Computed values

| crystal | system | theory | remark | result |
|---|---|---|---|---|
| interstitial H near the interface of Al2O3 on GaN(0001) | 2.0 Å into the amorphous Al2O3 from interface 2, the N face, (000-1), of GaN against Al2O3, bonded to 1 O at charge +1, bonded to 2 Al at charge -1 | r2SCAN meta-GGA | one site in one model; a metastable level in HSE06; its depth differs with its charge; the same calculation in HSE06 missed its lab check | defect transition level (0/-1) above E_V of GaN 0.50 eV |
| Ga dangling bond (backed by three N) with added H near the interface of SiO2 on the polar faces of GaN | in the GaN, 0.7 Å away from interface 1 with SiO2, gallium face (0001) | HISS | one site in one model; a metastable level in HSE06; a lower structure may be missing; the passivant doesn't stay bonded at the defect; the defect moves or rebonds away from this site; its depth differs with its charge; the same calculation in HSE06 missed its lab check | defect transition level (+2/+1) above E_V of GaN 2.87 eV |